Simulation summary

We ran RPBE on the HCl adsorption complex on clean Mo(110) (coverage 0.89 × 10¹⁴ cm⁻², molecular state) (remark: the same calculation in r2SCAN+rVV10 missed its lab check; at best metastable, as a reacted form is lower in r2SCAN+rVV10) and found that its E<sub>ad</sub> (negative values indicate attraction to the surface) is -0.05 eV. When an O atom (bonded to 3 In; 3.72 Å from the defect) at an O vacancy (charge +2; the missing O was bonded to 3 In; nearest metals In at 2.5 Å, In at 2.9 Å, In at 3.2 Å, In at 3.6 Å and In at 3.8 Å) in amorphous In2O3 is calculated with LAK on r2SCAN geometries (remark: such values missed their lab check; a learned potential made the glass; includes a lasting rearrangement of the glass), the electric quadrupole coupling constant C_Q of the O-17 nucleus is -4.35 MHz. When the bond scission of adsorbed CH<sub>2</sub>CHCHO that gives CH<sub>2</sub>CHCO* and H* on ruthenium (0001) is calculated with harmonic transition-state theory on optB88-vdW//rev-vdW-DF2 (remark: the same calculation in rev-vdW-DF2 missed its lab check on barriers), the log10 of the rate constant of the forward reaction in s⁻¹ at 200 °C is 10.7, the log10 of the rate constant of the forward reaction in s⁻¹ at 300 °C is 11.1, the log10 of the rate constant of the forward reaction in s⁻¹ at 400 °C is 11.3, the log10 of the reverse rate constant in s⁻¹ at 300 °C, per site at unit coverages is 8.3 and the common logarithm of the reaction probability per molecule striking the surface from the gas at 300 °C is 0.0. We ran r²SCAN on S at the Σ9 (114)[1-10] symmetric tilt grain boundary in fcc Cu (one solute atom per 1.08 nm²) (remark: only its sign was checked against measurements) and found that its Rice-Wang strengthening energy per solute atom (positive = strengthening, negative = embrittling), solute in its most stable site on either fracture surface is -2.04 eV and its areal change in separation energy caused by the solute, for the most favorable site on either fracture surface is -0.30 J m-2. When SiHCl<sub>3</sub> dissociation into SiHCl<sub>2</sub> and Cl on CoSi<sub>2</sub>(111) is calculated with non-spin-polarized r2SCAN+rVV10//rev-vdW-DF2 in VASP (remark: the same calculation in rev-vdW-DF2 missed its lab check; these minima needn't be the lowest), the E<sub>a</sub>,fwd (from the adjacent pre-TS minimum) is 0.986 eV and the E<sub>TS</sub> − E(local minimum just after the TS) is 1.484 eV. We ran B2GP-PLYP-D3(BJ)//ωB97X-D3(BJ) on gaseous SbI3 (name: antimony triiodide) (remark: not checked against measurements) and found that its vertical ionisation energy (VIE) is 8.87 eV, its adiabatic ionization potential with rearrangement of the cation is 8.83 eV and its adiabatic electron affinity (EA_a) is 2.18 eV. When surface-bound SiHCl<sub>3</sub> on silicon-terminated TaSi<sub>2</sub>(10-12) is calculated with RPBE//rev-vdW-DF2 (remark: the same calculation in rev-vdW-DF2 missed its lab check; some starts fell apart, so it may be short-lived), the adsorption energy, with more negative values meaning stronger binding is 0.22 eV and the formation energy relative to HCl(g), SiH<sub>4</sub>(g) and H<sub>2</sub>(g) is -1.92 eV. When O-deficient t-ZrO<sub>2</sub> (P42/nmc) with 3.12% of O sites vacant and uncompensated (epitaxially constrained to the polar phase's -2% biaxially strained (111) plane, in its own most stable orientation, Zr<sub>32</sub>O<sub>62</sub> cell) is calculated with GGA-PBEsol (remark: not checked against measurements), the calculated VBM–CBM gap (counting any defect levels) is 0.9 eV.